Formula; System; Theory; Remark; Result
H/GaN(0001), with the reaction site excluded from the H coverage; "reaction NH3(g) + CH3* → NH2* + CH4(g) (exchange with a surface group; the molecule's H atom bonds to the surface group's C atom, and the rest of the molecule stays on the surface) at a surface In atom next to Ga, H on three top atoms in four, a neighbouring Ga bears H, 1.05 nm² cell"; transition-state theory on r2SCAN+rVV10; not checked against measurements; "log10 of the rate of crossing the barrier in s⁻¹ (from the gas at 1 Torr, per free site, 700 °C) 4.1; log10 of the rate of crossing the barrier in s⁻¹ (from the gas at 1 Torr, per free site, 900 °C) 3.8; log10 of the rate of crossing the barrier in s⁻¹ (from the gas at 1 Torr, per free site, 1100 °C) 3.5; log10 of the rate constant of crossing the barrier in s⁻¹ (from the adsorbed state, 700 °C) 6.1; log10 of the rate constant of crossing the barrier in s⁻¹ (from the adsorbed state, 900 °C) 7.2; log10 of the rate constant of crossing the barrier in s⁻¹ (from the adsorbed state, 1100 °C) 8.1"
(110)-oriented Si surface capped with H atoms; reaction CH3(g) + H* → CH4(g) (abstraction by a radical) at a surface Si atom, 1.25 nm² cell; transition-state theory on HSE06-D3(BJ)//r2SCAN+rVV10; r2SCAN+rVV10 missed its lab check on barriers; "log10 of the rate of crossing the barrier in s⁻¹ (from the gas at 1 Torr, per free site, 400 °C) 4.2; log10 of the rate of crossing the barrier in s⁻¹ (from the gas at 1 Torr, per free site, 600 °C) 4.3; log10 of the rate of crossing the barrier in s⁻¹ (from the gas at 1 Torr, per free site, 800 °C) 4.3; log10 of the rate of crossing the barrier in s⁻¹ (from the gas at 1 Torr, per free site, 1000 °C) 4.4"
β-Si₃N₄(0001) surface with 6.0 NH₂/nm² and 6.0 NH/nm²; reaction N-H* + SiH2Cl2 → N-SiHCl2* + H2 (first ligand exchange), 1.50 nm² cell; transition-state theory on RPBE//r2SCAN+rVV10; "r2SCAN+rVV10 missed its lab check on barriers; other bonds change too"; "log10 of the rate of crossing the barrier in s⁻¹ (from the gas at 1 Torr, per free site, 100 °C) -20.5; log10 of the rate of crossing the barrier in s⁻¹ (from the gas at 1 Torr, per free site, 200 °C) -16.1; log10 of the rate of crossing the barrier in s⁻¹ (from the gas at 1 Torr, per free site, 300 °C) -13.2; log10 of the rate of crossing the barrier in s⁻¹ (from the gas at 1 Torr, per free site, 400 °C) -11.2"
hydroxylated HfO₂ (monoclinic) (1̄11), 2.3 terminal + 2.3 bridging OH/nm^2; "reaction (O)2Hf(C5H5)(NMe2)* + H2O → (O)2Hf(C5H5)(OH)* + HNMe2 (co-reactant's ligand exchange; following O-H* + HfCp(NMe2)3 → O-Hf(C5H5)(NMe2)2* + HNMe2 and then O-H* + O-Hf(C5H5)(NMe2)2* → (O)2Hf(C5H5)(NMe2)* + HNMe2; the grafted Hf is bonded to three O of the surface), 1.31 nm² cell"; transition-state theory on ωB97M-V//r2SCAN+rVV10; "r2SCAN+rVV10 missed its lab check on barriers; the barrier may be largely the molecule's release from another site"; "log10 of the rate of crossing the barrier in s⁻¹ (from the gas at 1 Torr, per free site, 400 °C) 4.7; log10 of the rate constant of crossing the barrier in s⁻¹ (from the adsorbed state, 100 °C) 1.3; log10 of the rate constant of crossing the barrier in s⁻¹ (from the adsorbed state, 200 °C) 3.8; log10 of the rate constant of crossing the barrier in s⁻¹ (from the adsorbed state, 300 °C) 5.5; log10 of the rate constant of crossing the barrier in s⁻¹ (from the adsorbed state, 400 °C) 6.6"
F-terminated α-cristobalite SiO₂(101) (4.9 F nm⁻²); etch step (*O)3SiF + CHF3(g) → (*O)2SiF2 + *OCHF2 (CHF3 breaking the Si-O back bond), 1.63 nm² cell; transition-state theory on RPBE//r2SCAN+rVV10; r2SCAN+rVV10 missed its lab check on barriers; "log10 of the rate of crossing the barrier in s⁻¹ (from the gas at 1 Torr, per free site, 25 °C) -50.9; log10 of the rate of crossing the barrier in s⁻¹ (from the gas at 1 Torr, per free site, 250 °C) -28.2; log10 of the rate of crossing the barrier in s⁻¹ (from the gas at 1 Torr, per free site, 600 °C) -15.8"
otherwise hydrogen-covered silicon (001)-(2×1) surface; reaction SiCl4(g) → SiCl3* + Cl* (dissociative adsorption) at the two atoms of one dimer (bare Ge and bare Ge), 2.36 nm² cell; transition-state theory on rev-vdW-DF2//r2SCAN+rVV10; r2SCAN+rVV10 missed its lab check on barriers; "log10 of the rate of crossing the barrier in s⁻¹ (from the gas at 1 Torr, per free site, 400 °C) 0.1; log10 of the rate of crossing the barrier in s⁻¹ (from the gas at 1 Torr, per free site, 600 °C) 0.5; log10 of the rate of crossing the barrier in s⁻¹ (from the gas at 1 Torr, per free site, 800 °C) 0.8; log10 of the rate of crossing the barrier in s⁻¹ (from the gas at 1 Torr, per free site, 1000 °C) 1.0; log10 of the rate constant of crossing the barrier in s⁻¹ (from the adsorbed state, 400 °C) 8.1; log10 of the rate constant of crossing the barrier in s⁻¹ (from the adsorbed state, 600 °C) 9.0"
Si₀.₂₅Ge₀.₇₅(001) 2×1 surface with spectator H adatoms away from the reaction site; reaction Ge2H6(g) → GeH3* + GeH3* (dissociative adsorption) at the two atoms of one dimer (bare Si and bare Si), 2.51 nm² cell; transition-state theory on rev-vdW-DF2//r2SCAN+rVV10; "r2SCAN+rVV10 missed its lab check on barriers; a lower path may exist; one random arrangement of the alloy"; "log10 of the rate of crossing the barrier in s⁻¹ (from the gas at 1 Torr, per free site, 300 °C) 0.1; log10 of the rate of crossing the barrier in s⁻¹ (from the gas at 1 Torr, per free site, 400 °C) 0.3; log10 of the rate of crossing the barrier in s⁻¹ (from the gas at 1 Torr, per free site, 500 °C) 0.5; log10 of the rate constant of crossing the barrier in s⁻¹ (from the adsorbed state, 300 °C) 7.2; log10 of the rate constant of crossing the barrier in s⁻¹ (from the adsorbed state, 400 °C) 8.0; log10 of the rate constant of crossing the barrier in s⁻¹ (from the adsorbed state, 500 °C) 8.5"
bare bixbyite In2O3(111); etch step CH3Cl(g) → CH3 (on 1 O) + Cl (on 2 In) (CH3Cl breaking its C-Cl bond), 1.78 nm² cell; transition-state theory on rev-vdW-DF2//r2SCAN+rVV10; not checked against measurements; "log10 of the rate of crossing the barrier in s⁻¹ (from the gas at 1 Torr, per free site, 250 °C) -6.1; log10 of the rate of crossing the barrier in s⁻¹ (from the gas at 1 Torr, per free site, 600 °C) -2.6; log10 of the rate constant of crossing the barrier in s⁻¹ (from the adsorbed state, 25 °C) -12.8; log10 of the rate constant of crossing the barrier in s⁻¹ (from the adsorbed state, 250 °C) -2.0; log10 of the rate constant of crossing the barrier in s⁻¹ (from the adsorbed state, 600 °C) 3.8"